| compound | case | method | remark | result |
|---|---|---|---|---|
| α-cristobalite SiO2(101) with a single-silanol density of 4.9 nm⁻² | band of the skeletal bend at C bonded to O and Ru (mixed with the skeletal bend at Ru bonded to seven C and O; the 3rd highest in wavenumber of 3 such; one mode per cell) at the reacting site before the step O-Ru(C5H5)(CO)2* + H2O → O-Ru(OH)(CO)2* + CpH (earlier: RuCpEt(CO)2 binds at O-H and loses Et as C2H6), 1.6 nm² cell | r²SCAN+rVV10 | not checked against measurements | out-of-plane IR intensity per cell 5.4 km/mol |
| near-interface Si dangling bond with three C back-bonds at nitrided SiO2 on polar-face 4H-SiC | 0.7 Å into the 4H-SiC from interface 1, the Si face, (0001), of 4H-SiC against nitrided SiO2, total charge 0, reaction: Si-H + HF → Si-F + H2 | RPBE + transition-state theory with a kT/h prefactor | one path at one site in one model; not checked against measurements | log10(k_forward [s⁻¹]), ZPE included, at 125 °C -6.2; log10(k_forward [s⁻¹]), ZPE included, at 400 °C 1.8 |
| gaseous ZnMe(CF3) | name: methyl(trifluoromethyl)zinc | binary-encounter-Bethe (BEB) theory on G0W0 levels//ωB97X-D3(BJ) | not checked against measurements | electron energy at the peak of the ionisation cross section 104 eV |
| aqueous cleavage of the Si-N bond of Si(SiH3)2(NH2)-NHSiH3 (a cluster model of silicon-rich nitride) by F⁻ | 3 further explicit waters, etchant at 1 mol/L, associative path | r²SCAN-D4/SMD//B3LYP-D4 | this method missed its lab check | reactant-complex free energy at 25 °C, referenced to the free reactants 20.7 kJ/mol; relative Gibbs energy of TS1 (Si-F formation, 25 °C, separated reactants taken as zero) 31.5 kJ/mol; ΔG of the first intermediate (adduct) vs. separated reactants at 25 °C 27.5 kJ/mol; Gibbs free energy of the second transition state (H transfer) relative to the separated reactants at 25 °C 58.5 kJ/mol; relative free energy at 25 °C of the adduct formed as the second intermediate, with the sum of the isolated reactants set to zero 64.0 kJ/mol; ΔG(separated reactants → product complex) at 25 °C 9.9 kJ/mol |